{"formula": "RbCa2IO6", "sg": "Pnnm", "xc": "r2SCAN shifted to the HSE06 gap", "long-wavelength limit of the optical refractive index n∞": 1.76, "ε_inf": 3.08, "real refractive index (589 nm)": 1.78, "long-wavelength birefringence": 0.016, "optical anisotropy Δn (589 nm)": 0.016, "νd": 48}